First-principles data

| Compound | Space group | Case | Method | Remark | Result |
|---|---|---|---|---|---|
| Ag$_{5}$Se (10$\bar{1}$0) | P$\bar{6}$2m | 17.5 Å film | HISS | doubtful: it includes the strain energy of another functional's geometry | surface energy per unit area 0.5 J/m^2 |
| Mo$_{5}$Ag | C2/m | neutral Mo vacancy (VMo) (site 2 of 3), 36-atom cell | HSE06 | - | electronic DOS in a window of about ±0.4 eV centered on the Fermi energy 0.514 states/eV per atom |
| gamma-Nb4N3 | I4/mmm | Ce substituting for Nb (4-fold site), 25% Ce | HSE06 | - | electronic DOS in a window of about ±0.4 eV centered on the Fermi energy 0.540 states/eV per atom |
| MnPdP (100) | P4/nmm | 3.6 Å film | PBEsol+DMFT | - | largest long-lived d-shell local moment in the paramagnetic state 3.641 Bohr magnetons; maximum short-time (τ = 0) d-shell moment 3.770 Bohr magnetons |
| W$_{3}$S$_{4}$Se$_{2}$ | Amm2 | - | HSE06+D3(BJ) | - | theoretical VBM–CBM gap 1.5 eV |
| La$_{2}$InGe | Amm2 | neutral Ge vacancy (VGe), 28-atom cell, from the pure elements | PET-OMAD-S (machine-learned potential) | - | formation enthalpy 2.2 eV |
| H2MnOCl2 | Pnma | (100) surface, 13.3 Å film | HSE12 | - | theoretical VBM–CBM gap 5.2 eV |
| Ta$_{4}$AlC$_{3}$ | P6$_{3}$/mmc | - | rev-vdW-DF2 | - | electronic DOS in a window of about ±0.4 eV centered on the Fermi energy 0.307 states/eV per atom |
| InCoSb | F$\bar{4}$3m | neutral In self-interstitial (In$_\text{i}$), 24-atom cell | rev-vdW-DF2 | - | electronic DOS in a window of about ±0.4 eV centered on the Fermi energy 0.500 states/eV per atom |
| RbNa$_{2}$As | Pmmn | - | PBEsol | - | Θ$_{D}$ (elastic) 190.8 K |
| Mo2C | Pbcn | Cl substituting for C, 1 in 8 | r2SCAN | - | lattice parameter a 4.733 Å; b 6.180 Å; c lattice constant 5.307 Å; avg. dopant–NN distance (6 neighbors) 2.349 Å; relative variation of the volume per atom 3.918 % |
| Zr$_{2}$Co$_{3}$Al (10$\bar{1}$0) | P6$_{3}$/mmc | 4.4 Å film | PBEsol | - | work function Φ 3.7 eV |
| B2 YAl (110) | - | 7.6 Å film | LDA | - | electronic DOS in a window of about ±0.2 eV centered on the Fermi energy 1.146 states/eV per atom |
| MgLa4Cu | P4/mmm | (101) surface, 10.6 Å film | HSE06 | doubtful: it includes the strain energy of another functional's geometry | surface energy per unit area 0.8 J/m^2 |
| Co$_{3}$Ga (100) | I4/mmm | 7.2 Å film | PBEsol | - | electronic DOS in a window of about ±0.2 eV centered on the Fermi energy 1.461 states/eV per atom; spin polarization near the Fermi level -67.77 %; highest spin magnetic moment among all atomic sites 1.802 Bohr magnetons |
| KZnP | - | film, in (11$\bar{2}$0) orientation,, about 10 Å thick (on the ordered crystal's own axes), with Rb for the outermost K | PBEsol | - | mean nearest-neighbour (NN) spacing 2.571 Å; thickness d from the bottommost to the topmost atom 9.094 Å; substituent–host NN distance in the slab 3.314 Å |